Calculated properties

With PBEsol, we obtain for the H interstitial (H<sub>i</sub>) in zincblende GeSi (ordered model, q = +1) a distance between H and its nearest Si neighbour of 1.58 Å, a distance between H and its nearest Ge neighbour of 1.70 Å, an interatomic distance r between H and its 2nd–4th closest Ge atoms of 3.10 Å and an interatomic distance r between H and its 2nd–4th closest Si atoms of 3.14 Å.
With r2SCAN, we obtain for a H substitutional on C (H<sub>C</sub>) in 4H-SiC (4H structure, H off-center at the quasicubic C site, in the +1 charge state) a closest H···Si contact distance among Si atoms adjacent to H or to its site before relaxation of 1.54 Å, a longitudinal spring constant between hydrogen and its nearest silicon atom among the neighbors of its relaxed and initial positions of 7.2 eV/Å², a H–Si distance for the 2nd nearest Si atom among the neighbors of H and of its initial site of 1.78 Å, a k<sub>stretch</sub>(H–Si) for the 2nd nearest Si neighbouring H or its starting site of -1.1 eV/Å², a H–C distance for the 2 nearest C atoms among the neighbors of H and of its initial site of 2.47 Å and a k<sub>stretch</sub>(H–C) for the 2 nearest C neighbouring H or its starting site of 2.5 eV/Å².
With r2SCAN, we obtain for the H interstitial (H<sub>i</sub>) in diamond cubic Si (space group #227) (charge state +1) a d(H–Si) for the 2 closest Si atoms of 1.58 Å and a 3rd to 8th shortest H–Si interatomic distance of 3.06 Å.
Calculations on the H interstitial (H<sub>i</sub>) in β-Si<sub>3</sub>N<sub>4</sub> (charge state -1) with PBEsol (remark: its small supercell probably lowers the symmetry) yield a d(H–Si) for the 2 closest Si atoms of 1.61 Å, a stretching force constant between hydrogen and each of its 2 nearest silicon atoms of 4.8 eV/Å², a d(H–N) for the 2 closest N atoms of 2.10 Å, a stretching force constant between hydrogen and each of its 2 nearest nitrogen atoms of 4.1 eV/Å², an interatomic distance r(H–N) to the 3rd closest N atom of 2.11 Å and a H–N stretching force constant for the 3rd nearest N atom of 3.7 eV/Å².